Calculated properties

crystal & space group & theory & magnetic moment per atom [Bohr magnetons per atom] \\
\hline
Ta4B15 & P-6m2 & DFT (r2SCAN) & 0.0 \\
KPt2B2 & Fddd & DFT (PBE) & 0.0 \\
LaAs₂ (lanthanum diarsenide) & C2/m & DFT (r2SCAN) & 0.0 \\
Y₂AuBi & I4/mmm & DFT (r2SCAN) & 0.3 \\